DFT results

| formula | symmetry | case | functional | result |
|---|---|---|---|---|
| triclinic HfAt4 | P-1, #2 | vanadium replacing hafnium, 1 in 6 | r2SCAN+D3(BJ) | a-axis lattice constant 7.253 Å; lattice constant b 8.168 Å; lattice constant c 8.179 Å; average of the 6 shortest interatomic distances from the doping site 2.856 Å; change in cell volume per atom -1.747 % |
| MgCu2I4 | I-42m | - | hybrid DFT (HSE06) | a-axis lattice constant 6.181 Å; lattice constant c 12.34 Å; mass per unit volume 4.642 g/cc; average nearest-neighbor distance 2.664 Å; mean Cu–neighbor distance (4 nearest neighbors) 2.650 Å |
| orthorhombic ordered Mg0.5Zn1.5SiO4 | Imm2, #44 | - | DFT (r2SCAN) | a-axis lattice constant 5.628 Å; lattice constant b 5.753 Å; lattice constant c 8.445 Å |
| monoclinic ordered In0.6Ga0.4P0.2As0.8 | Cm, #8 | - | DFT (r2SCAN) | a-axis lattice constant 13.80 Å; lattice constant b 4.161 Å; lattice constant c 10.20 Å |